Simulation summary

With GAM, we obtain for a Sb substitutional on Ge in IrGe₂ in Fm-3m (sublattice concentration 1/16) a substitution energy E_sub of 0.15 eV.
Calculations on Pb substituting for Sn in AgCu4Sn in F-43m (1 in 4) with MS-B86bl (remark: doubtful: it includes the strain energy of another functional's geometry) yield a substitution energy E_sub of 0.71 eV.